Crystal & Space group & Method & Mean atomic volume [Å3/atom] \\
\hline
GeSbZr & I4/mmm, tetragonal & r2SCAN+rVV10 & 21 \\